First-principles data

According to HSE06 hybrid DFT, Mg8CuAg7Sb8 (space group C2) has a calculated bandgap energy of 0.23 eV. At the r2SCAN0 level, orthorhombic HoK$_2$F$_5$ (space group Pnma, #62) (remark: 4f levels left out) shows a calculated bandgap energy of 10.52 eV. According to r2SCANh, monoclinic Nb$_3$NaO$_5$F$_6$ (space group C2/c, #15) has a calculated bandgap energy of 4.56 eV. According to r2SCAN+rVV10, monoclinic Mo$_5$Ni$_3$Si$_6$N$_{12}$F$_{12}$ (space group Pm, #6) has a calculated bandgap energy of 0.68 eV.